B1 beryllium telluride was studied in GFN1-xTB (tight binding), where its K_0 equals 103 GPa. When BeTe (F-43m) is measured, the bulk modulus is 66.8 GPa.